Computed values

When a Pbcn HfO2 (111) slab in vacuum (5 cation layers) (indexing cell 4.9 Å × 5.7 Å × 5.2 Å, O-to-NH substitution density of 2 per 48 Å² per side) is calculated with r²SCAN+rVV10 (remark: not checked against measurements; it may have no barrier to the lower form; sensitive to the arrangement of H; only metastable), the mean bond length of NH2 bound to 2 cations (at the face with the lower vacuum level) is 2.30 Å, the mean Bader charge of NH2 bound to 2 cations (at the face with the lower vacuum level) is -0.64 e, the mean bond length of O bound to 2 cations (at the face with the lower vacuum level) is 2.00 Å, the mean Bader charge of O bound to 2 cations (at the face with the lower vacuum level) is -1.28 e, the mean bond length of O bound to 3 cations (at the face with the lower vacuum level) is 2.12 Å and the mean Bader charge of O bound to 3 cations (at the face with the lower vacuum level) is -1.32 e.